V_O–N complex near the a-HfO₂/a-InGa₃Zn₂O₈ interface, a-InGa₃Zn₂O₈ side of interface 1, d = 1.4 Å | DFT-r2SCAN (remark: one site in one model; includes a wider rearrangement of the stack; a lower state of another sort isn't counted; a lower structure may be missing; an unsure charge correction; not checked against measurements) | binding energy (positive if bound) relative to a free N atom (charge +2 before and after) 2.06 eV
Bi substituted at the Nb position in non-crystalline NbN, unweighted average over sites | DFT-r2SCAN (remark: not checked against measurements; a learned potential made the glass) | substitution energy (against bulk Bi and bulk Nb) 4.81 eV